First-principles data

Within r²SCAN, the (010) surface of Al4GaP3As2 in Cm (7.8 Å film) is found to have an E_vac − E_VBM of 5.78 eV.